First-principles data

r2SCAN predicts that an O atom (bonded to 1 In, 1 Ga and 2 Zn at 1.84 to 2.23 Å) in amorphous InGaZnO4 of low density (5.53 g/cm³) (defect-free, quenched sample 4) (remark: such values missed their lab check; a learned potential made the glass) has a ¹⁷O quadrupolar coupling constant C_Q of -3.13 MHz and a η (EFG) of 0.78.